Calculated properties

When triclinic K$_{7}$Si$_{3}$C$_{32}$F$_{21}$ [P1, #1] is calculated with r2SCAN+rVV10, the E-modulus is 99 GPa. When monoclinic LiBaAsP$_{6}$ [P2$_{1}$/m, #11] is calculated with HSE06, the calculated band-gap energy is 2.22 eV. We ran r²SCAN on La2H3Se [P-3m1] and found that its density is 5.96 g/cm3, its energy above the convex hull of competing phases is 64 meV per atom, its energy of cohesion is 4.08 eV per atom and its electronic density of states at the Fermi level N(E$_{F}$) is 0.37 per eV per atom. We ran r2SCAN+U+rVV10 on W2Cl7 [P42/mmc] and found that its formation energy per atom is -0.96 eV per atom. When LaGe3 [R-3m] is calculated with r²SCAN, the cell volume per atom is 22.0 Å^3/atom. When orthorhombic BaErCuSe$_{3}$ [Cmcm, #63] is calculated with HSEsol, the cell volume per atom is 24.6 Å^3/atom. We ran r²SCAN on hexagonal Ce$_{2}$CuSi$_{3}$ [P6/mmm, #191] and found that its formation energy per atom is -0.75 eV per atom. We ran r²SCAN on tetragonal Ba$_{3}$CoS$_{5}$ [I4/mcm, #140] and found that its net magnetic moment μ is 0.00 μ_B/atom.